Simulation summary

orthorhombic Ba₃OTe₂ (Pnma) by r2SCAN+rVV10 -> electron effective mass along b 0.26 m0, a-axis electron effective mass 0.52 m0, effective electron mass in the c direction 1.8 m0
Pr3WO6Cl3 (P63/m) by r2SCAN -> electron effective mass in the ab plane 25 m0, effective electron mass in the c direction 1.8 m0
orthorhombic AuNa₂CsO₂ (Pnnm) by r2SCAN -> effective electron mass in the c direction 0.34 m0, a-axis electron effective mass 0.52 m0, electron effective mass along b 12 m0
rhombohedral C₁₂H₂₄Br₂N₆S₃Zn (R3) by r2SCAN+rVV10 -> electron effective mass in the ab plane 8.2 m0, effective electron mass in the c direction 4.3 m0